Calculations on Ba2ScTaO6 (barium scandium tantalum oxide) in P4/mmm (P4/mmm-ordered, unlike-pair fraction 67%) with MACE-MPA-0+D3(BJ) (machine-learned potential) yield a bulk modulus K of 151 GPa. Calculations on WS2 (tungsten sulfide) in Pa-3 with LDA yield a bulk modulus K of 175 GPa. In experiments on WS2 (P63/mmc), the bulk modulus is 61 GPa. Calculations on MgCdSn2O6 in R3 with SevenNet-0+D3(BJ) (machine-learned potential) yield a bulk modulus K of 141 GPa. Calculations on RbNaCuBr4 (rubidium sodium copper bromide) in I-4m2 with PET-OMat-S (machine-learned potential) yield a bulk modulus K of 11 GPa. Calculations on YAgZnP2 (yttrium silver zinc phosphide) in P3m1 (same cell size and shape as LaAgZnP2) with PET-MAD-S 1.6 (machine-learned potential) yield a bulk modulus K of 64 GPa. With PBEsol, we obtain for zinc-blende HgSe a bulk modulus K of 51 GPa. Experiment gives HgSe (F-43m) a bulk modulus of 50 GPa (zincblende). Calculations on InGaAs2 (indium gallium arsenide) in P3m1 (same cell size and shape as InGaSb2) with PBEsol yield a bulk modulus K of 17 GPa. With SevenNet-0 (machine-learned potential), we obtain for Ag1 Au1 K4 P1 Sb1 in Cm a bulk modulus K of 17 GPa. Calculations on the Ag-Cu-Sn compound Ag5CuSn2 in Pmm2 with PET-OMat-S (machine-learned potential) yield a bulk modulus K of 74 GPa. Calculations on Ge1 O4 Ti1 in Cmmm with PBE yield a bulk modulus K of 211 GPa. Calculations on the Ni-Cu compound NiCu7 in Cmmm with GFN1-xTB (tight binding) yield a bulk modulus K of 75 GPa. With r²SCAN, we obtain for HfB in Fm-3m (on the lattice of HfC) a bulk modulus K of 278 GPa. With PBE, we obtain for H1 O1 Sc1 in Fddd (same cell size and shape as InOH) a bulk modulus K of 76 GPa. Calculations on the Mg-Hg compound Mg5Hg in P2/m with PET-OMat-S (machine-learned potential) yield a bulk modulus K of 37 GPa. With MACE-MPA-0 (machine-learned potential), we obtain for ScSn3Si4 (scandium tin silicide) in Pm-3m a bulk modulus K of 66 GPa. Calculations on Ag4OI2 in I4/mmm with SevenNet-l3i5 (machine-learned potential) yield a bulk modulus K of 45 GPa. With PET-OMat-S (machine-learned potential), we obtain for Ti4Si3Ge in P2/m a bulk modulus K of 122 GPa. Calculations on KBaI3 (potassium barium iodide) in Pnma with PET-OMat-S+D3(BJ) (machine-learned potential) yield a bulk modulus K of 11 GPa. Calculations on MgZn2Te3 (magnesium zinc telluride) in P3m1 with PBE yield a bulk modulus K of 39 GPa. With PET-MAD-S 1.6 (machine-learned potential), we obtain for NaLiV2O4 (sodium lithium vanadium oxide) in P-3m1 a bulk modulus K of 167 GPa. Calculations on NiF2 (nickel fluoride) in P4_2/mnm (same cell size and shape as MnF2) with SevenNet-l3i5 (machine-learned potential) yield a bulk modulus K of 61 GPa. In the lab, unstrained NiF2 (rutile, P42/mnm) shows a bulk modulus of 120.71 GPa (300 K, adiabatic, Hill average from single-crystal elastic constants, ultrasonic pulse). With PBEsol, we obtain for C4 Si3 Sn1 in P-43m a bulk modulus K of 188 GPa. With PET-OMat-S (machine-learned potential), we obtain for WGeSi in I4mm a bulk modulus K of 189 GPa. With PBE, we obtain for S7 Se1 Ti4 in R3m a bulk modulus K of 43 GPa.